Calculated properties

According to LDA, ZrNbSe4 (space group P2/m) has a DOS within ~0.2 eV of E_F of 0.465 states/eV per atom.
At the HSE06 level, Ta2N (space group P-31m) shows a DOS within ~0.4 eV of E_F of 0.275 states/eV per atom.
At the r2SCAN level, CaPbF6 (space group Fm-3m) (at 8 GPa) shows a computed direct gap E_g,dir of 5.196 eV.
At the MACE-MPA-0 (machine-learned potential) level, Sr2AuO2I (space group R-3m) shows an elastic stiffness coefficient c44 of 11.12 GPa, a ν_H of 0.336, a polycrystalline longitudinal sound velocity of 3.223 km s⁻¹, a transverse elastic wave velocity in the polycrystal of 1.603 km s⁻¹ and a Debye temperature from elastic wave velocities of 181.7 K.
According to PBEsol, Cd2Hg2ZnSe5 (space group R3m) has a bulk modulus K of 53 GPa.
According to HSE06, Tc2As3P5 (space group P1) has a computed E_gap of 0.84 eV.
According to SevenNet-0 (machine-learned potential), Sn5S2Te3 (space group Cm) (-1% biaxial strain in the (001) plane) (remark: doubtful: it relaxed to a cell whose proportions differ from the given one's by over 8%; without LO-TO splitting) has a highest optical phonon frequency at Γ of 173 cm⁻¹.
At the B3LYP+SOC level, BaAl2O4 (space group P6_322) (+1.5% uniaxial strain along [1-100]) (remark: without LO-TO splitting) shows a highest optical phonon frequency at Γ of 959 cm⁻¹.
At the r2SCAN level, RhPt5 (space group Cmmm) (+3% biaxial strain in the (010) plane, other dimensions held) shows a frequency of the lowest Γ-point optical mode (negative values denote imaginary frequencies) of 89.54 cm⁻¹.
At the rVV10 level, Be4Br6ICl (space group P1) shows a formation energy of -1.23 eV atom⁻¹.
At the PBEsol level, Cd2ZnSTe2 (space group Cm) (remark: without LO-TO splitting) shows a highest optical phonon frequency at Γ of 293 cm⁻¹.
According to PET-OMat-S (machine-learned potential), Ti2WIn (space group P4/mmm) (+1% uniaxial strain along [110]) has a strain energy per atom of 1.081 meV/atom and a tension-positive uniaxial stress of 1.940 GPa.
According to PET-MAD-S 1.6 (machine-learned potential), CsRbTe (space group P4/nmm) has a frequency of the lowest Γ-point optical mode (negative values denote imaginary frequencies) of 42.09 cm⁻¹.
At the r2SCAN level, TiZnBi (space group I4/mmm) (+5.4% shear strain between [110] and [001]) shows a computed E_gap of 0.00 eV.
At the HSE06 level, Ba3PtAu2Sb3 (space group R32) shows a bulk modulus K of 53 GPa.
At the r2SCAN level, Ta2O5 (space group Pmmn) (-0.8% biaxial strain in the (100) plane) (remark: doubtful: the cell's symmetry or starting geometry may have kept it from a lower structure) shows an average nearest-neighbor distance ⟨d_NN⟩ of 1.929 angstrom and a shortest center-to-vertex distance in the O coordination polyhedron of 1.891 angstrom.
At the GAM level, Al3Au4Zn (space group P4/mmm) shows a formation energy of -0.09 eV atom⁻¹.
At the TPSS level, SrLaCo2N2 (space group P-4m2) (on the lattice of SrLaRh2N2) shows a DOS within ~0.2 eV of E_F of 0.552 states/eV per atom, a spin polarisation in the vicinity of the Fermi level of -79.49 % and a maximum atom-resolved spin moment of 1.520 Bohr magnetons.
At the r2SCAN+D3(BJ)-ATM level, Na3AlAsP (space group C2/m) shows a static ε_r of 14.3.
According to r2SCAN, Ca2PdSe (space group R-3m) has a theoretical density of 4.265 g/cm³, an average nearest-neighbor distance ⟨d_NN⟩ of 2.955 angstrom, an a-axis lattice constant of 4.143 angstrom, a lattice constant c of 20.87 angstrom and a mean bond length between the Ca site and its 6 nearest neighbours of 2.957 angstrom.
At the HSE06 level, MgZr2Si (space group P4/mmm) shows a Debye temperature from elastic wave velocities of 390.2 K.
At the PBEsol level, CsLi2Sb (space group Pmmn) shows a modulus of rigidity (Hill average) of 10.39 GPa, a VRH-averaged elastic modulus E of 25.86 GPa, a ν_H of 0.244, a polycrystalline longitudinal sound velocity of 2.909 km s⁻¹, a transverse elastic wave velocity in the polycrystal of 1.692 km s⁻¹ and a Debye temperature from elastic wave velocities of 178.5 K.
According to TASK, Sc5AlN6 (space group Pmmm) (remark: doubtful) has an electron band mass of 0.32 m₀.
According to PBEsol, CaPdH6 (space group R-3m) has a frequency of the lowest Γ-point optical mode (negative values denote imaginary frequencies) of 108.7 cm⁻¹, an orientationally averaged electronic relative permittivity ε_r,∞ of 7.077, a n_∞ (orientational average) of 2.660 and an optical birefringence (extraordinary minus ordinary) of 0.126.